Si2H6/Si-terminated Mo3Si(110) with an Cl precoverage of 8.9 nm⁻², 1.35 nm² of surface per periodic cell | rev-vdW-DF2 (remark: an adsorbed state may be short-lived) | net adsorbate charge (Bader partitioning of the electron density) 0.02 e | change in surface work function after adsorption -0.05 eV | ω_max of the adsorbate (harmonic) 2170 cm^-1
CdTe, Ru dopant on a Cd site (Ru_Cd), μ_tot(q = 0) = 4 μB, μ_tot(q = -1) = 3 μB | HISS (remark: such values missed their lab check) | spectral width of the emission at T = 0 K (e⁻ capture, initial q = 0) 0.11 eV | full width at half maximum of the emission band at 0 K for hole capture at charge -1 0.11 eV